First-principles data

* freestanding (111)-oriented HfO₂ thin film 6 cation layers thick, cut from the ferroelectric orthorhombic Pca2_1 phase, polar axis c, with 1 × (OH⁻ added on the positive face and H⁺ added on the negative face), doped with 2 La for Hf and 1 O vacancy per 45 Å² cell, dopants in the outermost cation layer at the polarization's negative face: one-shot HSE06 on r2SCAN+rVV10 orbitals and geometries (remark: the same calculation in r2SCAN+rVV10 missed its lab check; includes a lasting rearrangement of the host) segregation energy from the film's middle (negative if favorable) -1.048 eV per La
* freestanding (010)-oriented ZrO₂ thin film 6 cation layers thick, cut from the ferroelectric orthorhombic Pca2_1 phase, polar axis c, 2×1 cell, bare, doped with 1 La for Zr and 1 interstitial H per 54 Å² cell, dopants in the outermost cation layer: r2SCAN+rVV10 (remark: this method missed its lab check; the doped film is only metastable with the dopants in the middle) segregation energy from the film's middle (negative if favorable) -1.662 eV per La
* freestanding (111)-oriented Hf₀.₅Zr₀.₅O₂ thin film 6 cation layers thick, cut from the ferroelectric orthorhombic Pca2_1 phase, polar axis c, Hf and Zr in alternate planes, 1×2 cell, with 2 × (OH⁻ added on the positive face and H⁺ added on the negative face), doped with 2 La for Hf and 1 O vacancy per 91 Å² cell, dopants in the outermost cation layer at the polarization's negative face: one-shot HSE06 on r2SCAN+rVV10 orbitals and geometries (remark: the same calculation in r2SCAN+rVV10 missed its lab check; includes a lasting rearrangement of the host) segregation energy from the film's middle (negative if favorable) -1.837 eV per La